- Pt on Si's site with added H near the interface of SiO2 on Si(001) (model 3), 3.4 Å into the Si from interface 1: r2SCAN (remark: one site in one model; not checked against measurements) passivation reaction energy (negative if exothermic) exchanging atoms with H2 molecules (Fermi level at mid-gap of Si) -0.06 eV